DFT results

Crystal, Case, Functional, DOS near EF (about ±0.2 eV) [states/eV per atom], ⟨vF⟩ [10⁵ m/s], Total energy per atom referenced to zero strain [meV per atom], Uniaxial stress σ (positive in tension) [GPa]
silicon-II, +3% [110] uniaxial strain, GFN1-xTB (tight binding), 0.542, 8.116, 9.058, 5.714